Q: What does r2SCAN give for substitutional Ti on Si sites at the (103)[010] symmetric tilt grain boundary of C11b-MoSi$_{2}$ (one impurity atom per 0.99 nm²) (remark: not checked against measurements)?
A: The Rice-Wang change in work of separation per solute atom, solute at its most stable site on either fracture surface (negative if embrittling) is 0.16 eV, the segregation-induced change in ideal work of fracture per unit area, solute at its most stable site on either fracture surface is 0.03 J/m² and the E$_{seg}$^FS (substitutional in bulk MoSi$_{2}$ → lowest-energy site on either fracture surface, negative = bound) is -1.35 eV.

Task: estimate the RPBE result for B grain-boundary diffusion in fcc Cu along the Σ5 (310)[001] symmetric tilt boundary (remark: the same calculation in r2SCAN missed its lab check).
Answer: segregation energy referenced to the solute's lowest-energy site in bulk Cu (negative values favor segregation) -1.30 eV